Computed values

## Ag3GdP2S8 (C2/c)
DFT-r2SCAN results
occupation n_3p per S atom: 4.6
S 3p-band center vs. VBM (occupied states): -2.91 eV

## BaFeMoP2 (I-4m2)
DFT-r2SCAN results
occupation n_5p per Ba atom: 6.0
occupied Ba 5p band centre relative to E_F: -14.08 eV
occupation n_4d per Mo atom: 5.6
occupied Mo 4d band centre relative to E_F: -2.85 eV
occupation n_3d per Fe atom: 6.8
occupied Fe 3d band centre relative to E_F: -2.78 eV

## SrAgAlSn2 (I-4m2)
DFT-r2SCAN results
occupation n_5p per Sn atom: 3.3
occupied Sn 5p band centre relative to E_F: -3.18 eV

## Nb2CrMn (P4/mmm)
DFT-r2SCAN results
occupation n_4d per Nb atom: 4.2
occupied Nb 4d band centre relative to E_F: -2.39 eV
occupation n_3d per Cr atom: 5.1
occupied Cr 3d band centre relative to E_F: -1.61 eV
occupation n_3d per Mn atom: 5.9
occupied Mn 3d band centre relative to E_F: -1.73 eV

## CuPd2PtO6 (Cmmm)
r2SCAN+U results
occupation n_3d per Cu atom: 9.2
occupied Cu 3d band centre relative to E_F: -3.99 eV
occupation n_4d per Pd atom: 8.0
occupied Pd 4d band centre relative to E_F: -4.43 eV
occupation n_5d per Pt atom: 8.0
occupied Pt 5d band centre relative to E_F: -3.48 eV

## BiLaO6Sr2 (C2/m)
DFT-r2SCAN results
occupation n_6p per Bi atom: 1.1
Bi 6p-band center vs. VBM (occupied states): -3.41 eV
occupation n_2p per O atom: 5.0
O 2p-band center vs. VBM (occupied states): -1.37 eV

## HfInIrRh (F-43m)
DFT-r2SCAN results
occupation n_5s per In atom: 1.1
occupied In 5s band centre relative to E_F: -7.28 eV
occupation n_5p per In atom: 2.3
occupied In 5p band centre relative to E_F: -4.15 eV

## AsGaPd3 (Pmc21)
DFT-r2SCAN results
occupation n_4s per As atom: 1.7
occupied As 4s band centre relative to E_F: -11.40 eV
occupation n_4p per As atom: 3.3
occupied As 4p band centre relative to E_F: -3.85 eV

## Ho4S4Te3 (C2/m)
r2SCAN+rVV10 results
occupation n_5d per Ho atom: 1.9
occupation n_5s per Te atom: 1.8
Te 5s-band center vs. VBM (occupied states): -10.29 eV
occupation n_5p per Te atom: 4.4
Te 5p-band center vs. VBM (occupied states): -1.86 eV
occupation n_3p per S atom: 4.7

## AuMg3Rh2 (Cmmm)
DFT-r2SCAN results
occupation n_4d per Rh atom: 8.9
occupied Rh 4d band centre relative to E_F: -1.88 eV
occupation n_5d per Au atom: 9.8
occupied Au 5d band centre relative to E_F: -5.18 eV

## Ca4Ti3SnSi4O20 (P-1)
DFT-r2SCAN results
occupation n_3d per Ti atom: 1.9
Ti 3d-band center vs. VBM (occupied states): -2.98 eV
occupation n_5s per Sn atom: 0.6
Sn 5s-band center vs. VBM (occupied states): -6.74 eV
occupation n_5p per Sn atom: 0.9
Sn 5p-band center vs. VBM (occupied states): -4.16 eV

## AuNTiZr (Cmcm)
DFT-r2SCAN results
occupation n_4d per Zr atom: 2.9
occupied Zr 4d band centre relative to E_F: -2.86 eV
occupation n_3d per Ti atom: 2.7
occupied Ti 3d band centre relative to E_F: -2.67 eV
occupation n_5d per Au atom: 9.5
occupied Au 5d band centre relative to E_F: -5.13 eV

## AlGeMn6 (P4/mmm)
DFT-r2SCAN results
occupation n_3d per Mn atom: 5.7
occupied Mn 3d band centre relative to E_F: -3.05 eV
occupation n_3p per Al atom: 2.9
occupied Al 3p band centre relative to E_F: -3.41 eV
occupation n_4s per Ge atom: 1.5
occupied Ge 4s band centre relative to E_F: -9.55 eV

## Ag2Ca2LaSn2 (R-3m)
DFT-r2SCAN results
occupation n_5d per La atom: 2.1
occupied La 5d band centre relative to E_F: -2.26 eV
occupation n_4f per La atom: 0.1
occupied La 4f band centre relative to E_F: -1.69 eV
occupation n_4d per Ag atom: 9.8
occupied Ag 4d band centre relative to E_F: -5.33 eV

## Bi2Te3-type In2Te3 (R-3m)
r2SCAN+rVV10 results
occupation n_5s per In atom: 1.2
occupied In 5s band centre relative to E_F: -5.62 eV
occupation n_5p per In atom: 1.8
occupation n_5s per Te atom: 1.7
occupied Te 5s band centre relative to E_F: -10.79 eV
occupation n_5p per Te atom: 4.3

## BiIrSc4 (P21/m)
DFT-r2SCAN results
occupation n_6p per Bi atom: 4.0
occupied Bi 6p band centre relative to E_F: -3.27 eV